GGA-PBEsol gives the tetragonal Zr3Mn2Zn (110) surface in P4/mmm, No. 123 (4.5 Å film) an average DOS within approximately ±0.2 eV of the Fermi level of 1.357 states/eV per atom, a spin polarization near E_F of -25.92 % and a max. atomic spin moment m_s of 1.909 μB.